Computed values

| compound | space group | functional | remark | result |
|---|---|---|---|---|
| HfZrCrMo3 | R3m, #160 | r²SCAN+rVV10 | - | mean atomic volume 17 Å^3/atom |
| InAl2N3 | P-3m1 | DFT (PBEsol) | without LO-TO splitting | highest-frequency Γ mode without LO–TO splitting 701 1/cm |
| InGa2PSb2 | P3m1, #156 | DFT (PBEsol) | - | enthalpy of formation -0.1 eV atom⁻¹ |
| Hf3Ti3Fe4Ni2 | I4/mmm | r2SCAN meta-GGA | - | mean density of states in a window of roughly ±0.4 eV centred on EF 0.766 states/eV per atom; maximum phonon frequency at Γ (simulation cell) 274.7 1/cm; mixing energy relative to Hf3Fe2Ni and Ti3Fe2Ni in the P4/mmm structure 30.46 meV per atom |